DFT results

At the r2SCAN on r2SCAN+rVV10 geometries level, a C atom (in C2H5Zn; bonded to 3 H and C) of the adsorbed product of the step O-H* + ZnEt2 → O-ZnEt* + C2H6 on GaN(0001) with OH (θ = 3/4) and H₂O (θ = 1/4) coadsorbed on separate top-layer Ga atoms (coverage 0.95 per nm²) (remark: the slab has an unscreened polarization field; the surface is metastable, as it has a lower form; the product may have lower forms) shows a Bader charge of C (ground state) of 0.04 e, a Bader charge of C (with the core hole, counting its charge) of -1.08 e and an adsorbate's gain of Bader electrons with the core hole (which overstates the charge transfer) of 0.10.

According to r2SCAN on r2SCAN+rVV10 geometries, a C atom (bonded to O and Co; C-O 1.17 Å, C-Co 1.74 Å; one of 2 alike) of intact adsorbed dicobalt hexacarbonyl tert-butylacetylene on bare α-Al2O3(0001) (coverage 0.73 per nm²) (remark: a bond of the surface opens; less sure, as electrons probably drifted into a level that the hole pulls down) has a Bader charge of C (with the core hole, counting its charge) of 0.32 e and an adsorbate's gain of Bader electrons with the core hole (which overstates the charge transfer) of 0.27.

At the r2SCAN on r2SCAN+rVV10 geometries level, a C atom (bonded to H and 2 C) of intact adsorbed hexafluoroacetylacetone (enol) on hydroxylated hexagonal La2O3(0001), with 10.0 OH per nm² (coverage 0.83 per nm²) (remark: one of several forms of this termination; the surface is metastable, as it has a lower form; a bond of the surface opens; a little less sure, as it converged slowly) shows a Bader charge of C (with the core hole, counting its charge) of -1.20 e and an adsorbate's gain of Bader electrons with the core hole (which overstates the charge transfer) of 0.17.

According to r2SCAN on r2SCAN+rVV10 geometries, a C atom (bonded to 2 O) of intact adsorbed CO2 on fluorinated monoclinic HfO2(001), with 7.6 bridging F per nm² (coverage 0.95 per nm²) (remark: one of several forms of this termination; the surface is metastable, as it has a lower form) has a Bader charge of C (ground state) of 2.25 e.

At the r2SCAN on r2SCAN+rVV10 geometries level, a C atom (bonded to 3 H and N; one of 2 alike) of intact adsorbed SiH3(NMe2) on pristine TiN (100) facet (coverage 0.86 per nm²) (remark: the hole is probably overscreened in this small cell) shows a Bader charge of C (with the core hole, counting its charge) of -0.81 e and an adsorbate's gain of Bader electrons with the core hole (which overstates the charge transfer) of 0.50.

According to r2SCAN on r2SCAN+rVV10 geometries, a C atom (bonded to O and Mo, and to O of the surface) of intact adsorbed Mo(CO)6 on pristine β-Ga₂O₃(010) (coverage 0.73 per nm²) (remark: the surface is metastable, as it has a lower form) has a Bader charge of C (ground state) of 1.23 e.

According to r2SCAN on r2SCAN+rVV10 geometries, a surface C atom (bonded to 3 H, and to S of the adsorbate; 1.0 Å below the adsorbate-free surface's top heavy atom) beside reacted SF4 (split into CH3F3S (with CH3 from the slab, with no bond to the surface) and F (on Si)) on trimethylsilylated α-cristobalite SiO₂(101) (2.4 OSiMe3/nm², 2.4 OH/nm²) (coverage 0.61 per nm²) (remark: one of several forms of this termination; other products may be lower) has a Bader charge of C (ground state) of -0.14 e and a Bader charge of C (with the core hole, counting its charge) of -1.16 e.

At the r2SCAN meta-GGA level, F on C's site next to Ga on Si's site in 4H-SiC in P63mc (4H polytype, charge 0, on the Si site with 4 C at 1.89 to 1.90 Å and the C site with 4 Si at 1.89 Å, atom: C with 3 Si at 1.85 to 1.87 Å and 1 Ga at 1.95 Å, 2.0 Å from the defect) shows a Bader charge of C (ground state) of -2.50 e and a change in the Bader charge of C (from the perfect crystal) of 0.27 e.